Computed values

alpha-Al2O3 [R-3c], Cl on O's site next to Mg on Al's site
functional: HSE06
remark: the host may rearrange around Cl_O(-1)
pairing energy (Fermi energy at the conduction band edge, positive = bound): 0.14 eV

HfZrO4 [Pc], Al on Hf's site next to Al on Zr's site, an ordered alloy
functional: HSE06
remark: the host may rearrange around Al_Hf–Al_Zr(0)
pairing energy ((Al_Hf-Al_Zr)^{0} from Al_Hf^{0} + Al_Zr^{0}, positive = bound): 1.13 eV

sinoite (disilicon dinitride oxide), defect pair of fluorine replacing oxygen and a nitrogen-on-oxygen antisite
functional: r2SCAN
remark: F_O–N_O(-2) has rearranged away from the named sites
pairing energy ((F_O-N_O)^{-2} from F_O^{-1} + N_O^{-1}, positive = bound): -0.41 eV

alpha-quartz germanium dioxide, defect pair of hafnium replacing germanium and silicon replacing germanium
functional: HSE06
pairing energy (Fermi level at the host's own trapped hole's level, positive = bound): 0.03 eV
pairing energy (Fermi energy at mid-gap, positive = bound): 0.08 eV
pairing energy (Fermi energy at the conduction band edge, positive = bound): 0.08 eV
pairing energy (neutral defects, positive = bound): 0.08 eV